{"compound": "NbB₂ (niobium diboride)", "space_group": "P6/mmm, no. 191", "system": "added Na atom, on a B site, having kicked out the B atom", "method": "DFT (r2SCAN)", "atomic magnetic moment of sodium [Bohr magnetons]": 0, "trace of the relaxation volume tensor [Å³]": 22.5, "d_min(Na-B) [Å]": 2.08, "d_min(Na-Nb) [Å]": 2.59}